Calculated properties

| Formula | Space group | Case | Theory | Calculated energy band gap [eV] |
|---|---|---|---|---|
| cubic RuAgZnSn | F-43m, no. 216 | using the RuRhZnSn cell parameters | OFR2 | 0.0 |
| L12 TaRh3 | Pm-3m, no. 221 | -3.6% axial strain in the [110] direction | DFT-r2SCAN | 0.0 |